First-principles data

With HSE06 hybrid DFT, we obtain for Zr-site Pt (Pt_Zr) in monoclinic ZrO2 (charge-state-specific ground-state geometry) (remark: not checked against measurements) a relaxation volume (charge -2, Fermi level at the valence band top) of 4.7 Å³, a relaxation volume (charge -2, Fermi level at the conduction band bottom) of 5.9 Å³, a slope of the formation energy with tensile biaxial strain in the (001) plane (charge -2, Fermi level at the valence band top) of -229 meV/% and a slope of the formation energy with tensile strain under uniaxial stress along [100] (charge -2, Fermi level at the valence band top) of -73 meV/%. Calculations on Hf on In's site next to a vacancy of Ga in InGaZnO4 (space group P2/m) (with its cations ordered, in its lowest form at each charge) with DD-r2SCAN (remark: not checked against measurements) yield a relaxation volume (charge -2, Fermi level at the valence band top) of 1.7 Å³, a relaxation volume (charge -2, Fermi level at the conduction band bottom) of -5.7 Å³, a slope of the formation energy with tensile biaxial strain in the (001) plane (charge -2, Fermi level at the valence band top) of -241 meV/% and a slope of the formation energy with tensile strain under uniaxial stress along [100] (charge -2, Fermi level at the valence band top) of -32 meV/%. Calculations on a He interstitial defect (He_i) in fcc Rh (at the lowest point of the migration energy curve) with r2SCAN meta-GGA (remark: the same calculation in PBEsol missed its lab check) yield a relaxation volume of 7.4 Å³. With r2SCAN meta-GGA, we obtain for the B–O complex (B_Si–O_C) in 4H-SiC (space group P63mc, #186) (charge-state-specific ground-state geometry) (remark: not checked against measurements) a relaxation volume (charge 0) of -5.5 Å³, a slope of the formation energy with tensile biaxial strain in the (001) plane (charge 0) of 80 meV/%, a slope of the formation energy with tensile strain under uniaxial stress along [100] (charge 0, minimum over orientations) of -14 meV/% and a slope of the formation energy with tensile strain under uniaxial stress along [100] (charge 0, maximum over orientations) of 125 meV/%.